First-principles data

[HSE06-D3(BJ)//r²SCAN+rVV10] F-covered monoclinic ZrO₂(1̄11), 18.0 F atoms/nm², reaction Zr(PEt3)* + PEt3(g) → Zr(PEt3)2* at a top Zr atom (originally bonded to 6 F; already out on the surface, 6.4 Å from its lattice site), rebuilt surface structure, A_cell = 1.33 nm² (remark: not checked against measurements; a state may be metastable; crowded by its periodic images; the surface has many rebuilt forms, and lower ones may exist; the surface is metastable, as it has a lower form): reaction energy of the ligand's uptake = -1.74 eV
[ωB97M-V//r²SCAN+rVV10] fluorinated (0001)-oriented alpha-phase Al₂O₃, fluorine areal density 10.2×10¹⁴ cm⁻², reaction Al(NH2)* + F* + NH3(g) → Al(NH2)2* + HF(g) at a top Al atom (originally bonded to 3 F and 3 O), rebuilt surface structure, A_cell = 1.37 nm² (remark: not checked against measurements; the surface has many rebuilt forms, and lower ones may exist): reaction energy of the ligand's uptake = 0.13 eV
[HSE06-D3(BJ)//r²SCAN+rVV10] β-PbF₂(111) surface, reaction Pb* + PMe3(g) → Pb(PMe3)* at a top Pb atom (originally bonded to 7 F), surface unit cell of 1.35 nm² (remark: not checked against measurements): reaction energy of the ligand's uptake = -0.84 eV
[RPBE//r²SCAN+rVV10] amorphous-phase HfOF₂, reaction Hf(C2H5)3* + F* + Zn(C2H5)2(g) → Hf(C2H5)4* + ZnF(C2H5)(g) at a top Hf atom (originally bonded to 6 F), surface unit cell of 1.39 nm² (remark: not checked against measurements; one site of one small amorphous model): reaction energy of the ligand's uptake = 2.58 eV